1. Al substituting for Cu at the Σ5 (310)[001] symmetric tilt grain boundary in θ-CuAl2, one antisite atom per 0.91 nm²: RPBE (remark: not checked against measurements) Rice-Wang change in the work of separation per antisite atom (negative if embrittling) (antisite atom at its most stable site on either fracture surface) -0.73 eV
2. Al substituting for Ni at the Σ3 (111)[1-10] symmetric tilt grain boundary in CsCl-type NiAl, one antisite atom per 0.57 nm²: RPBE (remark: not checked against measurements; a lower, rearranged form isn't counted) Rice-Wang change in the work of separation per antisite atom (negative if embrittling) (antisite atom left where the cleavage finds it) -0.57 eV
3. Mo substituting for Si at the (211) twin boundary in C11b MoSi$_{2}$, one antisite atom per 0.85 nm²: GGA-PBEsol (remark: not checked against measurements) Rice-Wang change in the work of separation per antisite atom (negative if embrittling) (antisite atom left where the cleavage finds it) 0.73 eV